DFT results

Crystal	Symmetry	Case	Theory	Atomic volume [Å³ per atom]
ArNiF₄	P2₁/c	no spin	r2SCAN+rVV10	14.9